Computed values

r²SCAN+rVV10 run on S1 Te7 V2 W2 (P3m1), -1% biaxial strain in the (0001) plane finished: (0001) out-of-plane strain = 0.517 %
revTPSS run on S1 Te1 Tl1 (P2₁/c) finished: volume per atom = 28.8 Å³ per atom